{"formula": "F GB diffusion in fcc Rh (along the Σ7 (321)[-111] symmetric tilt GB)", "xc": "r2SCAN meta-GGA", "remark": "this method missed its lab check", "solute segregation energy from the preferred site in bulk rhodium (negative for binding) [eV]": -1.40}